First-principles data

zinc-blende silicon carbide
functional: diffusion Monte Carlo on cohesion (with LDA's fixed nodes, against r2SCAN+rVV10)
correction by diffusion Monte Carlo to the cohesive energy: -0.14 eV per atom

trigonal BaCa2Sb2 (P-3m1)
functional: diffusion Monte Carlo on cohesion (with LDA's fixed nodes, against r2SCAN+rVV10)
correction by diffusion Monte Carlo to the cohesive energy: -0.33 eV per atom

BrF5 (I4)
functional: diffusion Monte Carlo on cohesion (with LDA's fixed nodes, against r2SCAN+rVV10)
correction by diffusion Monte Carlo to the cohesive energy: -0.26 eV per atom

anti-Ruddlesden-Popper Ca4P2O
functional: diffusion Monte Carlo on cohesion (with LDA's fixed nodes, against r2SCAN)
correction by diffusion Monte Carlo to the cohesive energy: -0.22 eV per atom

monoclinic BeB7 (Cm)
functional: diffusion Monte Carlo on cohesion (with LDA's fixed nodes, against r2SCAN)
correction by diffusion Monte Carlo to the cohesive energy: -0.22 eV per atom

tetragonal Ca4SbPO (P4/nmm)
functional: diffusion Monte Carlo on cohesion (with LDA's fixed nodes, against r2SCAN+rVV10)
correction by diffusion Monte Carlo to the cohesive energy: -0.39 eV per atom

cubic CsNa2Sb (Fm-3m)
functional: diffusion Monte Carlo on cohesion (with LDA's fixed nodes, against r2SCAN+rVV10)
correction by diffusion Monte Carlo to the cohesive energy: -0.12 eV per atom

rhombohedral (CH6N3)(BF4) (R3m)
functional: diffusion Monte Carlo on cohesion (with LDA's fixed nodes, against r2SCAN+rVV10)
correction by diffusion Monte Carlo to the cohesive energy: 0.01 eV per atom

orthorhombic disulfur dibromide (Aea2)
functional: diffusion Monte Carlo on cohesion (with LDA's fixed nodes, against r2SCAN+rVV10)
correction by diffusion Monte Carlo to the cohesive energy: -0.17 eV per atom

Ca4Sb2Te (I-42d)
functional: diffusion Monte Carlo on cohesion (with LDA's fixed nodes, against r2SCAN+rVV10)
correction by diffusion Monte Carlo to the cohesive energy: -0.37 eV per atom

quartz-type BAsO4 (P3121)
functional: diffusion Monte Carlo on cohesion (with LDA's fixed nodes, against r2SCAN)
correction by diffusion Monte Carlo to the cohesive energy: 0.03 eV per atom

rhombohedral NaScS2 (R-3m)
functional: diffusion Monte Carlo on cohesion (with LDA's fixed nodes, against r2SCAN+rVV10)
correction by diffusion Monte Carlo to the cohesive energy: -0.25 eV per atom

rhombohedral strontium nitride iodide (R-3m)
functional: diffusion Monte Carlo on cohesion (with LDA's fixed nodes, against r2SCAN)
correction by diffusion Monte Carlo to the cohesive energy: 0.00 eV per atom

monoclinic boron carbide (Cm)
functional: diffusion Monte Carlo on cohesion (with LDA's fixed nodes, against r2SCAN+rVV10)
correction by diffusion Monte Carlo to the cohesive energy: -0.24 eV per atom

orthorhombic barium disilicide (Pnma)
functional: diffusion Monte Carlo on cohesion (with LDA's fixed nodes, against r2SCAN+rVV10)
correction by diffusion Monte Carlo to the cohesive energy: -0.26 eV per atom

tetragonal Ba2Ca2As2O (I4/mmm)
functional: diffusion Monte Carlo on cohesion (with LDA's fixed nodes, against r2SCAN+rVV10)
correction by diffusion Monte Carlo to the cohesive energy: -0.33 eV per atom